Computed values

Formula	Symmetry	Case	Theory	Remark	Result
tetragonal PbTiO3	P4mm	-1.6% uniaxial strain along [110]	GGA-PBEsol	-	hole effective mass (harmonic mean over directions) 0.476 m_0; strain energy E_s 1.095 meV/atom; stress along the uniaxial loading direction (positive for tension) -2.015 GPa
vacancy-ordered double perovskite K2TiCl6	Fm-3m	[110] axis strained uniaxially by -0.8%	GGA-PBEsol	doubtful	hole effective mass (harmonic mean over directions) 1.353 m_0
orthorhombic Al2 Mn1 Te4	Fmm2	-2.4% (001) biaxial strain, out-of-plane dimension fixed	GGA-PBEsol	doubtful: the gap is so narrow that the bands may be inverted	hole effective mass (harmonic mean over directions) 0.322 m_0
tetragonal Ba2 In1 Nb1 O6	P4/mmm	(001) biaxial strain, ε = +0.5%	GGA-PBE	doubtful: the gap is so narrow that the bands may be inverted	hole effective mass (harmonic mean over directions) 0.641 m_0